{"compound": "Mg2CdHgSe4", "space_group": "I-4", "method": "WC", "mean electron effective mass [m_e]": 0.12}
{"compound": "VNbO4 (vanadium niobium oxide)", "space_group": "#88", "system": "(001) face, 7.6 Å thick film", "method": "HSE06 hybrid DFT", "remark": "doubtful: it includes the strain energy of another functional's geometry", "surface energy [J/m2]": 0.51}
{"compound": "TaWMoP3 (tantalum tungsten molybdenum phosphide)", "space_group": "#187", "method": "rev-vdW-DF2", "density of states within about 0.4 eV of the Fermi level [states/eV per atom]": 0.429}
{"compound": "tetragonal zircon VBiO4", "method": "r2SCAN meta-GGA", "theoretical band gap [eV]": 2.84}
{"compound": "YSc2Al3N6 (yttrium scandium aluminum nitride)", "space_group": "#10", "method": "DFT-LDA", "remark": "doubtful: it includes the strain energy of another functional's geometry", "energy of mixing from YSc5N6 and YAl5N6 in the P2/m structure [meV/atom]": 158.7}
{"compound": "YRh2Bi2 intermetallic", "space_group": "#59", "system": "(010) face, 7.1 Å thick film", "method": "HSE06 hybrid DFT", "work function [eV]": 3.87}
{"compound": "PdBaSbO6", "space_group": "#149", "system": "neutral H at an interstitial site, relative to the pure elements, supercell of 27 atoms", "method": "TM", "remark": "doubtful: it includes the strain energy of another functional's geometry", "formation energy [eV]": -1.90}
{"compound": "ordered Mg0.4Zn0.6S0.4Te0.6", "space_group": "#8", "system": "neutral vacancy on the Te sublattice (site 2 of 3), relative to the pure elements, supercell of 30 atoms", "method": "HSE06 hybrid DFT", "remark": "doubtful: it includes the strain energy of another functional's geometry", "formation energy [eV]": 2.69}
{"compound": "cherepanovite (RhAs)", "system": "(100) face, 14.1 Å thick film", "method": "DFT (PBEsol)", "density of states within about 0.2 eV of the Fermi level [states/eV per atom]": 0.568}
{"compound": "Cs2RbFeF6 (cesium rubidium iron fluoride)", "space_group": "#225", "system": "Mn atom occupying a Fe lattice site, 1-in-4 replacement", "method": "r2SCAN meta-GGA", "remark": "doubtful: it includes the strain energy of another functional's geometry", "substitution energy [eV]": -0.80}
{"compound": "SnHgAg2SSe3", "space_group": "#8", "system": "Cd atom occupying a Hg lattice site, 1-in-4 replacement", "method": "r2SCAN meta-GGA", "lattice constant a [Å]": 8.368, "lattice constant b [Å]": 8.482, "lattice constant c [Å]": 7.410, "mean distance from the doped site to its 4 nearest neighbours [Å]": 2.653, "change in volume per atom [%]": -0.180}
{"compound": "(110) ordered W0.5Mo0.5Pt2 surface", "space_group": "#123", "system": "5.8 Å thick film", "method": "rev-vdW-DF2", "work function [eV]": 5.41}